DFT results

Within DFT-PBEsol, a random distribution of S on the N sublattice of ZrN [Fm3̄m] (12.0 per 100 lattice sites, or 24% of the N sites) is found to have a typical S–S nearest-neighbor distance of 3.17 Å, a typical separation of S from its nearest N neighbour of 3.27 Å, a typical separation of S from its nearest Zr neighbour of 2.46 Å, a typical N–N nearest-neighbor distance of 3.23 Å, a typical separation of N from its nearest Zr neighbour of 2.22 Å and a typical Zr–Zr nearest-neighbor distance of 3.07 Å.